Within r²SCAN, TiAu4In in Pmmm, No. 47 is found to have a 3d orbital population per Ti atom (occupied states) of 2.9, an occupied Ti 3d band centre relative to EF of -1.98 eV, a 5d orbital population per Au atom (occupied states) of 9.6, an occupied Au 5d band centre relative to EF of -4.95 eV, a 5s orbital population per In atom (occupied states) of 1.2 and an occupied In 5s band centre relative to EF of -6.24 eV.

Within r²SCAN, tin-119 Mössbauer spectra of AgAu4Sn in C2/m, No. 12 is found to have a Sn isomer shift δ (vs. CaSnO3 or SnO2) of 2.21 mm/s, a ΔEQ(Sn) of 0.29 mm/s, a Sn-site Vzz of -3.28 ×10²¹ V/m² and a ηQ(Sn) of 0.57.